DFT results

With B3LYP-D4/C-PCM with no outer waters, we obtain for [VOF2(H2O)3] in aqueous solution (distorted octahedral, doublet) a bond length from V to F of 1.881 Å, a bond length from V to oxo of 1.595 Å, a shortest bond length from V to water of 2.081 Å and a longest bond length from V to water of 2.415 Å.